| Formula | Space group | System | Method | Remark | Result |
|---|---|---|---|---|---|
| ordered Hf1.5Zr0.5Ni3 | Cm, No. 8 | - | LDA | doubtful: it includes the strain energy of another functional's geometry | enthalpy of formation -0.44 eV atom⁻¹ |
| Mg3La2Co2 | C2/m | - | r²SCAN | - | shortest interatomic distance 2.240 Å |
| RhCo4Ga5 | P4/mmm | (110) surface, 4.1 Å film | PET-OMat-S (machine-learned potential) | - | γ_surf 1.39 J m-2 |
| Sr2CuP2O8(0 0 1) | C2/m, No. 12 | film thickness 12.6 Å | GGA-PBEsol | not the ground state | CBM depth below vacuum 4.91 eV |
| MnAl | Pm-3m, No. 221 | Rh replacing Al, 1/16 substitution | GGA-PBEsol | doubtful | net μ_spin per cell 30.59 μB |
| ZnBF5 | C2/c, No. 15 | Ag replacing Zn, 1/4 substitution | r2SCAN+D4 | - | net μ_spin per cell 1 μB; highest spin moment of any atom 0.599 μB |
| M-YTaO4 | C2/c | As substituting for O (3-fold site), 1 in 16 | OFR2 | doubtful: differences from other cells or methods may come from unequal k-meshes, smearings or other settings | highest spin moment of any atom 0.238 μB |
| Mg2InCr3S8 | R-3m, No. 166 | Cu replacing Mg, 1/4 substitution | r²SCAN | not the ground state | net μ_spin per cell 17 μB; highest spin moment of any atom 2.897 μB |